AlNi6Ge in #123
functional: r2SCAN
ε′(633 nm): -9.5
imaginary part of the dielectric function at 633 nm: 19

CaLaAgGe in F-43m
functional: r2SCAN
ε′(633 nm): 6.5
imaginary part of the dielectric function at 633 nm: 15

SnHgCu2Te2S2 in #5
functional: r2SCAN+rVV10
ε′(633 nm): 8.3
imaginary part of the dielectric function at 633 nm: 7.2

ZrNb4Ru5 in P4/mmm
functional: r2SCAN
ε′(633 nm): 13
imaginary part of the dielectric function at 633 nm: 23

YCoRhSi2 in I-4m2
functional: r2SCAN
ε′(633 nm): -3.1
imaginary part of the dielectric function at 633 nm: 14

Ni3Ge2 in R-3m
functional: r2SCAN
ε′(633 nm): -12
imaginary part of the dielectric function at 633 nm: 22

NbZrHf2N in #123
functional: r2SCAN
ε′(633 nm): -2.4
imaginary part of the dielectric function at 633 nm: 20

Li3Hg2Tl in P4/mmm
functional: r2SCAN
ε′(633 nm): -18
imaginary part of the dielectric function at 633 nm: 10